Computed values

Compound, Symmetry, Case, Theory, Result
delta′-NbN, P63/mmc, "As substituting for Nb, 1 in 24", rev-vdW-DF2, N(E) within ~0.4 eV of EF 0.224 states/eV per atom
copper germanium sulfide, Cm, -, DFT-r2SCAN, N(E) within ~0.4 eV of EF 0.109 states/eV per atom
TaIrCu4 intermetallic, F-43m, "Zn-for-Cu substitution, on 1 of 16 sublattice sites", DFT-r2SCAN, N(E) within ~0.4 eV of EF 0.341 states/eV per atom
CaIrAl5Ga, P4mm, -, DFT-PBEsol, N(E) within ~0.4 eV of EF 0.349 states/eV per atom; formation energy referenced to the P4/mmm phases of CaIrGa6 and CaIrAl6 -63.72 meV per atom
Pd2Ge, I4/mmm, "neutral Pd vacancy, 24-atom cell", mBEEF, N(E) within ~0.4 eV of EF 0.377 states/eV per atom
Zn3Ga5 intermetallic, R-3m, -, DFT-PBEsol, N(E) within ~0.4 eV of EF 0.354 states/eV per atom
Y4PdAg2Ga intermetallic, R-3m, -, DFT-PBEsol, N(E) within ~0.4 eV of EF 0.684 states/eV per atom
β-molybdenum monoboride, Cmcm, "Au-for-Mo substitution, 7.14% Au substitution", r2SCAN+SOC, N(E) within ~0.4 eV of EF 0.408 states/eV per atom
GdAg2, I4/mmm, "Y substituting for Gd, 1 in 9", DFT-r2SCAN, N(E) within ~0.4 eV of EF 0.424 states/eV per atom; spin polarization ratio near the Fermi energy 3.74 %; net spin magnetic moment per cell 58.6 μ_B; largest local magnetic moment (spin contribution) 7.172 μ_B
Au8Ag3In2 intermetallic, Cmmm, "Ge-for-In substitution, on 1 of 4 sublattice sites", DFT-PBEsol, N(E) within ~0.4 eV of EF 0.298 states/eV per atom
Ba6Zn2HgIn3, Immm, -, DFT (LDA), N(E) within ~0.4 eV of EF 0.716 states/eV per atom
L10 CoPt, -, "Mo-for-Co substitution, on 1 of 16 sublattice sites", DFT-PBEsol, N(E) within ~0.4 eV of EF 1.151 states/eV per atom; spin polarization ratio near the Fermi energy -54.77 %; net spin magnetic moment per cell 31.91 μ_B; largest local magnetic moment (spin contribution) 1.931 μ_B
Ta4Nb3 intermetallic, R-3m, -, optB88-vdW, N(E) within ~0.4 eV of EF 1.385 states/eV per atom
strontium rhodium aluminum silicide SrRhAl4Si2, P4/mmm, "Tl-for-Al substitution, on 1 of 16 sublattice sites", mBEEF, N(E) within ~0.4 eV of EF 0.226 states/eV per atom
Sr4Ir2CdIn3 intermetallic, Cm, -, DFT-HSE06, N(E) within ~0.4 eV of EF 0.523 states/eV per atom; formation energy referenced to the C2/m phases of Sr2IrCd2 and Sr2IrIn2 13.19 meV per atom
Ca3La5 intermetallic, P4/mmm, "neutral Ca-site vacancy (next to 12 Ca), supercell size: 32 atoms", WC, N(E) within ~0.4 eV of EF 1.540 states/eV per atom